Computed values

Formula  Case  Theory  Remark  Mean ICOHP of the intact back bonds to Si before the modification (surface O bonded to 1 H of the added atoms) [eV]  Mean ICOHP of the intact back bonds to Si after the modification (surface O bonded to 1 H of the added atoms) [eV]
restructured amorphous SiO2 surface bearing free OH groups following uptake of 1.4 HF per nm²  1.45 nm² cell  r²SCAN+rVV10  a rebuilt layer, which a real surface needn't reach; from a provisional projection; one patch of a glass that a learned potential made  -8.95  -9.34